LiNiSn (No. 59) by r2SCAN -> bulk modulus B_0 84 GPa
HgBe3Te4 (P-4m2) by r2SCAN+rVV10 -> bulk modulus B_0 56 GPa
Mo13N18 (No. 189) by r2SCAN -> bulk modulus B_0 326 GPa
Ba4P2S (No. 62) by r2SCAN+rVV10 -> bulk modulus B_0 33 GPa
CsHf2Te3Se (No. 11) by r2SCAN+rVV10 -> bulk modulus B_0 28 GPa
LuBiO4 (No. 125) by r2SCAN+rVV10 -> bulk modulus B_0 162 GPa
V7Ru8Ga7 (No. 65) by LDA -> bulk modulus B_0 218 GPa
TlAg2AlS4 (No. 82) by r2SCAN+rVV10 -> bulk modulus B_0 64 GPa
Li9Sr2Cu19 (No. 164) by r2SCAN+rVV10 -> bulk modulus B_0 38 GPa
Al5Mo7N14 (Cmcm) by PBEsol -> bulk modulus B_0 285 GPa
HfTa2Co2CuInSn2 (No. 156) by r2SCAN -> bulk modulus B_0 154 GPa
Cr3BO6 (No. 62) by r2SCAN -> bulk modulus B_0 220 GPa
YCdTiO4F (No. 62) by r2SCAN -> bulk modulus B_0 123 GPa
TlIn2Ga2O6(AsO4) (No. 148) by r2SCAN -> bulk modulus B_0 153 GPa
TiSi5N8 (P-6) by r2SCAN -> bulk modulus B_0 226 GPa
Pd13Be11Ga2 (No. 123) by r2SCAN -> bulk modulus B_0 183 GPa